{"compound": "MnS2", "space_group": "P-3m1", "lab value": "MnS2 (Pa-3): formation enthalpy -223.9 kJ/mol (298 K)", "method": "rVV10", "formation energy from the elements [eV atom⁻¹]": -0.70}